Simulation summary

Task: estimate the PBEsol result for breithauptite (nickel antimonide) (P6<sub>3</sub>/mmc, hexagonal).
Answer: a-axis length 3.9173 angstrom and c 5.0678 angstrom
In experiments on it, a = 3.942, c = 5.155 Å (breithauptite, niccolite type, 298 K, X-ray diffraction).

Task: estimate the LDA result for wurtzite Al0.75Sc0.25N with O on 6.25% of the anion sites and compensating vacancies on 2.08% of the cation sites ((0001) film at +2% biaxial strain, one quasi-random Al35Sc12N45O3 cell) (remark: not checked against measurements).
Answer: a-axis lattice parameter 3.267 angstrom and lattice parameter c 4.830 angstrom

Q: What does r2SCAN give for theta-dinickel silicide (P6<sub>3</sub>/mmc, hexagonal) (remark: the lattice has imaginary phonons at 295 K in one or more functionals)?
A: The a-axis length is 3.869 angstrom and the c is 4.927 angstrom.
As measured, Ni2Si (P63/mmc) has a = 3.805, c = 4.89 Å (Ni2In type, high-temperature θ form).

Q: What does r2SCAN give for polar Pca2₁ ZrO<sub>2</sub> containing Lu on 6.25% of cation sites together with compensating O-site vacancies on 1.56% of O sites ((001)-oriented film at 0% biaxial strain, single Zr<sub>30</sub>Lu<sub>2</sub>O<sub>63</sub> special quasirandom structure) (remark: not checked against measurements)?
A: The a-axis lattice parameter is 5.289 angstrom, the lattice parameter b is 5.082 angstrom and the lattice parameter c is 5.120 angstrom.

Task: estimate the r2SCAN result for rock salt Al0.67Sc0.33N with Ca on 4.17% of the cation sites and O on 4.17% of the anion sites (stress-free, one quasi-random Al30Sc16Ca2N46O2 cell) (remark: not checked against measurements).
Answer: a-axis lattice parameter 4.257 angstrom

Q: What does r2SCAN give for zinc blende ZnO with Be on 16.7% of the cation sites (stress-free, one quasi-random Zn40Be8O48 cell) (remark: not checked against measurements)?
A: The a-axis lattice parameter is 4.420 angstrom.

Task: estimate the LDA result for GaN in the flat-layer P6_3/mmc-type hexagonal structure (planarity imposed), 25% of cation sites occupied by Sc (pinned to the wurtzite polymorph's (0001) surface mesh, biaxial in-plane strain of +2%, cation disorder from a single Ga<sub>36</sub>Sc<sub>12</sub>N<sub>48</sub> SQS) (remark: not checked against measurements).
Answer: a-axis lattice parameter 3.304 angstrom and lattice parameter c 4.676 angstrom

Q: What does r2SCAN+rVV10 give for a (001) superlattice of rutile TiO2 and SiO2 (3 and 1 cation planes in turn, stress-free, space group Amm2, the ideal rutile cell's axes a ≤ b) (remark: not checked against measurements)?
A: The cell length a is 4.478 angstrom, the b is 4.478 angstrom, the c is 2.896 angstrom, the formula unit volume V<sub>fu</sub> is 29.04 Å3 and the largest deviation of α, β or γ from 90° is 0.2 degrees.

Q: What does r2SCAN give for cubic rocksalt (B1) GaN with 45.8% scandium substitution on the cation sublattice (relaxed lattice parameters and positions (zero stress), one Ga<sub>26</sub>Sc<sub>22</sub>N<sub>48</sub> SQS, no configurational averaging)?
A: The a-axis lattice parameter is 4.361 angstrom.

Task: estimate the PBEsol result for perovskite LaScO3 ((110) film at -2% biaxial strain, space group Pnma, pseudocubic axes a ≤ b) (remark: not checked against measurements).
Answer: cell length a 4.038 angstrom, b 4.038 angstrom, c 3.947 angstrom, formula unit volume V<sub>fu</sub> 64.29 Å3, average bond angle at the anions bridging octahedra 147.9 degrees and largest deviation of α, β or γ from 90° 2.6 degrees

Task: estimate the r2SCAN+rVV10 result for perovskite SrTiO3 with 1 Y for Ti and 1 Ta for Ti in 8 formula units (lowest arrangement found, stress-free, space group P1, pseudocubic axes a ≤ b ≤ c) (remark: not checked against measurements).
Answer: cell length a 3.955 angstrom, b 3.957 angstrom, c 3.983 angstrom, formula unit volume V<sub>fu</sub> 62.34 Å3, average bond angle at the anions bridging octahedra 163.8 degrees and largest deviation of α, β or γ from 90° 0.1 degrees

Q: What does r2SCAN give for polar orthorhombic (Pca21) ZrO2 with Yb on 6.25% of the cation sites and compensating vacancies on 1.56% of the O sites (stress-free, one quasi-random Zr30Yb2O63 cell) (remark: not checked against measurements)?
A: The a-axis lattice parameter is 5.291 angstrom, the lattice parameter b is 5.084 angstrom and the lattice parameter c is 5.121 angstrom.

Q: What does r2SCAN+rVV10 give for rocksalt-structured ZnO (stress-free, space group Fm-3m, pseudocubic axes a ≤ b ≤ c)?
A: The cell length a is 4.259 angstrom, the b is 4.259 angstrom, the c is 4.259 angstrom and the formula unit volume V<sub>fu</sub> is 19.31 Å3.

Q: What does r2SCAN give for CsCl-type LuZn?
A: The a-axis length is 3.460 angstrom.
When it is measured, a = 3.491 Å (CsCl type, 298 K).

Task: estimate the r2SCAN result for polar Pca2₁ HfO<sub>2</sub> containing Ba on 3.12% of cation sites together with compensating O-site vacancies on 1.56% of O sites ((111)-oriented film at -3% biaxial strain, single Hf<sub>31</sub>BaO<sub>63</sub> special quasirandom structure) (remark: not checked against measurements).
Answer: a-axis lattice parameter 5.199 angstrom, lattice parameter b 4.980 angstrom and lattice parameter c 5.034 angstrom

Q: What does r2SCAN give for Al<sub>0.67</sub>Sc<sub>0.33</sub>N in the flat-layer P6_3/mmc-type hexagonal structure (planarity imposed), 8.33% of cation sites occupied by Ga (pinned to the wurtzite polymorph's (0001) surface mesh, biaxial in-plane strain of +1%, cation disorder from a single Al<sub>28</sub>Sc<sub>16</sub>Ga<sub>4</sub>N<sub>48</sub> SQS) (remark: not checked against measurements)?
A: The a-axis lattice parameter is 3.301 angstrom and the lattice parameter c is 4.494 angstrom.

Task: estimate the r2SCAN+rVV10 result for TiO<sub>2</sub> (anatase, 16 f.u.) with Y on 1 of the Ti sites and 1 H in interstitial positions (zero-stress geometry in Pm, lowest-energy atomic arrangement found, directions of the perfect anatase cell, taking a ≤ b) (remark: not checked against measurements).
Answer: cell length a 3.795 angstrom, b 3.800 angstrom, c 9.721 angstrom, formula unit volume V<sub>fu</sub> 35.04 Å3 and largest deviation of α, β or γ from 90° 0.4 degrees

Q: What does LDA give for wurtzite AlN with Ca on 25% of the cation sites and Ti on 25% of the cation sites (stress-free, one quasi-random Al24Ca12Ti12N48 cell) (remark: not checked against measurements)?
A: The a-axis lattice parameter is 3.311 angstrom and the lattice parameter c is 5.042 angstrom.

Task: estimate the r2SCAN result for MoNiP<sub>2</sub> (molybdenum nickel phosphide) (P6<sub>3</sub>/mmc, hexagonal).
Answer: a-axis length 3.333 angstrom and c 11.128 angstrom

Q: What does r2SCAN give for Cd-doped wurtzite ZnO with Cd on 50% of cation sites (relaxed lattice parameters and positions (zero stress), one Zn<sub>24</sub>Cd<sub>24</sub>O<sub>48</sub> SQS, no configurational averaging) (remark: not checked against measurements)?
A: The a-axis lattice parameter is 3.430 angstrom and the lattice parameter c is 5.430 angstrom.

Q: What does LDA give for rutile TiO2 with 1 Er for Ti and 1 interstitial H in 8 formula units (lowest arrangement found, stress-free, space group P1, the ideal rutile cell's axes a ≤ b) (remark: not checked against measurements)?
A: The cell length a is 4.550 angstrom, the b is 4.708 angstrom, the c is 2.989 angstrom, the formula unit volume V<sub>fu</sub> is 31.98 Å3 and the largest deviation of α, β or γ from 90° is 2.4 degrees.

Task: estimate the PBEsol result for a rutile TiO<sub>2</sub> supercell (8 formula units) containing 1 oxygen vacancy and 1 Ba substituting for Ti (lowest-energy config. found, stress = 0, SG Cm, ideal rutile axes, a ≤ b) (remark: not checked against measurements; the rutile cell is partly reconstructed).
Answer: cell length a 5.049 angstrom, b 5.049 angstrom, c 2.979 angstrom, formula unit volume V<sub>fu</sub> 37.02 Å3 and largest deviation of α, β or γ from 90° 12.6 degrees

Task: estimate the HSE06 result for wurtzite Al0.75Sc0.25N with Zn on 2.08% of the cation sites and O on 2.08% of the anion sites (stress-free, one quasi-random Al35Sc12ZnN47O cell) (remark: not checked against measurements).
Answer: a-axis lattice parameter 3.221 angstrom and lattice parameter c 5.011 angstrom

Task: estimate the LDA result for ZnO in the flat-layer P6_3/mmc-type hexagonal structure (planarity imposed), 75% of cation sites occupied by Mg (relaxed lattice parameters and positions (zero stress), one Mg<sub>36</sub>Zn<sub>12</sub>O<sub>48</sub> SQS, no configurational averaging) (remark: not checked against measurements).
Answer: a-axis lattice parameter 3.439 angstrom and lattice parameter c 4.187 angstrom

Task: estimate the r2SCAN result for cubic rocksalt (B1) Ga<sub>0.75</sub>Sc<sub>0.25</sub>N with 8.33% gadolinium substitution on the cation sublattice (relaxed lattice parameters and positions (zero stress), one Ga<sub>32</sub>Sc<sub>12</sub>Gd<sub>4</sub>N<sub>48</sub> SQS, no configurational averaging) (remark: not checked against measurements).
Answer: a-axis lattice parameter 4.431 angstrom

Q: What does HSE06 give for In-doped wurtzite GaN with In on 4.17% of cation sites (relaxed lattice parameters and positions (zero stress), one Ga<sub>46</sub>In<sub>2</sub>N<sub>48</sub> SQS, no configurational averaging) (remark: not checked against measurements)?
A: The a-axis lattice parameter is 3.199 angstrom and the lattice parameter c is 5.200 angstrom.

Q: What does PBEsol give for Ca/Hf co-doped zinc-blende AlN (25% Ca and 25% Hf, as fractions of cation sites) (relaxed lattice parameters and positions (zero stress), one Al<sub>24</sub>Ca<sub>12</sub>Hf<sub>12</sub>N<sub>48</sub> SQS, no configurational averaging) (remark: not checked against measurements)?
A: The a-axis lattice parameter is 4.716 angstrom.

Q: What does PBEsol give for Mg and Zr co-doped wurtzite GaN (8.33% and 8.33% of cation sites, respectively) ((0001)-oriented film at 0% biaxial strain, single Ga<sub>40</sub>Mg<sub>4</sub>Zr<sub>4</sub>N<sub>48</sub> special quasirandom structure) (remark: not checked against measurements)?
A: The a-axis lattice parameter is 3.237 angstrom and the lattice parameter c is 5.201 angstrom.

Task: estimate the r2SCAN+rVV10 result for ZnO in the flat-layer P6_3/mmc-type hexagonal structure (planarity imposed), 4.17% of cation sites occupied by Mg (relaxed lattice parameters and positions (zero stress), one Zn<sub>46</sub>Mg<sub>2</sub>O<sub>48</sub> SQS, no configurational averaging) (remark: not checked against measurements).
Answer: a-axis lattice parameter 3.416 angstrom and lattice parameter c 4.431 angstrom

Task: estimate the PBEsol result for the Zr-Al compound Zr<sub>4</sub>Al<sub>3</sub> (P6/mmm, hexagonal).
Answer: a-axis length 5.3974 angstrom and c 5.3342 angstrom
Experimentally, it has a = 5.424, c = 5.405 Å (hexagonal).

Task: estimate the r2SCAN+rVV10 result for NaCl-type Al<sub>0.67</sub>Sc<sub>0.33</sub>N with calcium substituting for 18.8% of the cations and charge-balancing vacancies at 6.25% of the nitrogen positions (relaxed lattice parameters and positions (zero stress), one Al<sub>23</sub>Sc<sub>16</sub>Ca<sub>9</sub>N<sub>45</sub> SQS, no configurational averaging) (remark: not checked against measurements).
Answer: a-axis lattice parameter 4.457 angstrom

Q: What does LDA give for Ca and Si co-doped wurtzite GaN (4.17% and 4.17% of cation sites, respectively) (relaxed lattice parameters and positions (zero stress), one Ga<sub>44</sub>Ca<sub>2</sub>Si<sub>2</sub>N<sub>48</sub> SQS, no configurational averaging) (remark: not checked against measurements)?
A: The a-axis lattice parameter is 3.164 angstrom and the lattice parameter c is 5.153 angstrom.